a LaOBr (001)/BaZrO3 (100) heterostructure was studied in r2SCAN+rVV10 with HSE06 band edges, where its VBM of LaOBr relative to BaZrO3 equals -1.90 eV and its CBM of LaOBr relative to BaZrO3 equals -1.56 eV.
a K2Pt (110)/InAs (110) heterostructure was studied in r2SCAN+rVV10 with HSE06 band edges, where its VBM of K2Pt relative to InAs equals -0.694 eV and its CBM of K2Pt relative to InAs equals 0.840 eV.
Within r2SCAN+rVV10 with HSE06 band edges, a hexagonal BN (0001)/AgAlS2 (110) heterostructure, fit 2 is found to have a VBM of BN relative to AgAlS2 of -0.0134 eV and a CBM of BN relative to AgAlS2 of 2.31 eV.
Within r2SCAN+rVV10 with HSE06 band edges, a SrF2 (111)/InSe (0001) (P6_3/mmc) heterostructure, fit 2 is found to have a VBM of SrF2 relative to InSe of -3.76 eV and a CBM of SrF2 relative to InSe of 4.19 eV.